Calculated properties

HISS gives a W–H defect pair (W$_{\mathrm{Hf}}$–H$_{\mathrm{i}}$) in ordered Hf$_{0.5}$Zr$_{0.5}$O$_2$ (space group Pc) (μ$_{tot}$(q = -2) = 1 μB, μ$_{tot}$(q = -3) = 0 μB, q = -2 in a metastable atomic configuration) (remark: such values missed their lab check) a vertical optical ionization energy, electron to the conduction band, initial charge state -3 of 1.92 eV. r2SCAN meta-GGA predicts that an O atom (bonded to 3 Ga at 1.80 to 1.97 Å) in a-InGaZnO (In:Ga:Zn = 1:2:1) (defect-free, melt-quenched sample 8) (remark: such values missed their lab check; a learned potential made the glass) has a ¹⁷O quadrupolar coupling constant C_Q of 5.71 MHz and an EFG asymmetry parameter η of 0.60. r2SCAN meta-GGA predicts that an O atom (bonded to 2 In and 1 Ga; to 3 In and 1 Ga without the defect; 3.86 Å from the defect) at an O vacancy with one H 2.3 Å away (charge -1; as H on metal; the missing O was bonded to 2 In and 2 Ga; the metals nearest to the vacant site are In at 1.8 Å, Ga at 2.2 Å, In at 2.4 Å, Ga at 2.4 Å and In at 2.8 Å) in a-InGaZnO (In:Ga:Zn = 3:2:1) (remark: not checked against measurements; a learned potential made the glass; metals trap two of the electrons, and in HSE06 such forms are almost never as stable as charge +1; without the cell's charged background, about 0.2 eV higher per unit of positive charge; with the core hole its sign may differ) has an initial-state oxygen 1s core-electron binding energy minus its mean value in the film without defects of 0.19 eV and an O 1s BE shift (initial state only, same atom, defective minus pristine) of -0.11 eV. PBEsol on rescaled r2SCAN geometries gives a single O atom inserted into amorphous Hf$_{41}$Si$_{11}$N$_{48}$ (averaged over structural models, ZPE neglected) (remark: not checked against measurements; an unconverged hop may be higher; the glass itself settled at a saddle, which makes this unsure; a most stable site has a host atom moved to another place, and a lower one may have been missed; for H in metallic glasses such barriers are mostly above the measured ones; a learned potential made the glass) a diffusion barrier of 2.54 eV. DD-r2SCAN predicts that a B–Hf defect pair (B$_{\mathrm{Si}}$–Hf$_{\mathrm{Si}}$) in alpha-quartz SiO$_2$ (space group P3$_2$21) (ground-state configuration in each charge state) (remark: not checked against measurements) has a relaxation volume in charge state 0 of 3.7 Å^3. harmonic transition-state theory on rev-vdW-DF2 gives BH$_3$(ads) → BH$_2$(ads) + H(ads) on Rh(211) at a Cl precoverage of 5.6 nm⁻² (surface cell area 1.07 nm²) (remark: this method missed its lab check on clean surfaces' barriers) a log10 of the forward rate constant in s⁻¹ at 200 °C of 11.8, a log10 of the forward rate constant in s⁻¹ at 300 °C of 12.1, a log10 of the forward rate constant in s⁻¹ at 400 °C of 12.3 and a log10 of the reverse reaction rate per site in s⁻¹ at unit coverages and 300 °C of 8.2. rev-vdW-DF2 on r2SCAN+rVV10 geometries gives one Xe atom in vitreous GeSe$_2$ (min.-energy site, 1 cell, d(center–nearest atom) = 3.56 Å in pristine glass, min. contact d(Xe···Se) = 3.78 Å) (remark: not checked against measurements; a learned potential made the glass) an energy of solution from the gas phase (negative if energetically favourable) of -0.27 eV. HSE06 hybrid DFT predicts that a Si–H defect pair (Si$_{\mathrm{Hf}}$–H$_{\mathrm{i}}$) in zircon-type HfSiO$_4$ (q = 0, S = 1/2, approximately C1 symmetry) (remark: this charge is never the stable one) has a sum of H atomic spin populations of 0.10 electrons, a sum of Hf atomic spin populations of 0.00 electrons, a sum of O atomic spin populations of 0.32 electrons and a sum of Si atomic spin populations of 0.57 electrons. PBEsol on r2SCAN geometries predicts that interstitial Ta (Ta$_{\mathrm{i}}$) in ZrC (space group Fm-3m) (remark: not checked against measurements) has a solution energy of Ta relative to bulk Ta of 8.65 eV. HSE06 hybrid DFT gives Cu on Ga's site with added H near the interface of amorphous SiO2 on amorphous InGaZnO4 (2.8 Å into the amorphous InGaZnO4 from interface 1) (remark: one site in one model; shallow levels aren't counted; a broken-symmetry spin state) an equilibrium charge state for E$_F$ = E$_{VBM}$ of a-InGaZnO$_4$ of 3 e and a stable charge q with the Fermi energy at the amorphous InGaZnO$_4$ conduction-band edge of 0.00 e. optB86b-vdW on r2SCAN geometries gives a substitutional Bi dopant (Bi$_{\mathrm{Ta}}$) in Ta (space group Im-3m) (remark: not checked against measurements) a solution energy of Bi relative to bulk Bi of 0.94 eV. r2SCAN on r2SCAN+rVV10 geometries predicts that the reaction Si-O + HCl → Si-Cl + H-O of one molecule with one Si-O bond in x = 1.5 composition of a-SiOₓ modeled by Si$_{44}$O$_{66}$ (cleavage of one 1.66 Å bond selected for a low-lying TS, attacked Si coordinated to 2 O and 2 Si, departing O to 2 Si, bond angle 145° at that O) (remark: not checked against measurements; the glass is a bond-switching model) has an E(pre-reaction complex) − E(empty glass) − E(free molecule) of -0.14 eV. ωB97M-V//ωB97X-D3(BJ) predicts that the pre-reaction complex of the gas-phase ligand exchange In(CH$_3$)$_3$ + SiCl(CH$_3$)$_3$ → In(CH$_3$)$_2$Cl + Si(CH$_3$)$_4$ (S = 0) (remark: not checked against measurements) has a H$_{rel}$ (298 K, separated reactants as zero) of -29.6 kJ/mol. r2SCAN meta-GGA predicts that a Zn atom (bonded to 4 O; 2.56 Å from the defect) at interstitial H (charge +1; as a hydroxyl; nearest metals Ga at 2.4 Å, Zn at 2.6 Å, Ga at 2.6 Å, Zn at 3.1 Å and Ga at 3.1 Å) in amorphous Ga-Zn oxide (Ga:Zn = 5:1) (remark: such values missed their lab check; a learned potential made the glass; includes a lasting rearrangement of the glass) has a nuclear quadrupole coupling constant C_Q of ⁶⁷Zn of 21.7 MHz and an EFG asymmetry parameter η of 0.26. DD-r2SCAN gives a Sn-for-Y substitution (Sn$_{\mathrm{Y}}$) in cubic Y$_2$O$_3$ (space group Ia-3) (yttrium site having 6 oxygen neighbours, mean distance 2.28 Å, excess of spin-up over spin-down worth 1 μB at charge 0 and 0 μB at charge -1) (remark: one charge is never the lowest (negative U); such barriers missed their lab check, and real ones can be far lower) a ΔE$_b$ for e⁻ capture (Marcus), initial charge state 0 of 0.17 eV. PBEsol on rescaled r2SCAN geometries gives a single Br atom inserted into amorphous TiSi (averaged over structural models, ZPE neglected) (remark: not checked against measurements; a site's energy may be too low, if the glass itself settled; a most stable site has a host atom moved to another place, and a lower one may have been missed; a saddle's energy may be too low, if the glass itself settled; an unconverged hop may be higher; the chain of hops may not join up in DFT; for H in metallic glasses such barriers are mostly above the measured ones; a learned potential made the glass) a diffusion barrier of 3.01 eV.